Calculated properties

With PET-OMat-S (machine-learned potential), we obtain for ordered Cu2Sn0.5Ge0.5S3 (space group Cm, no. 8) (+3% biaxial strain in (100), no Poisson relaxation) a ΔE vs. the undeformed cell of 16.63 meV/atom and an average in-plane stress (σxx + σyy)/2 (tensile > 0) of 4.224 GPa.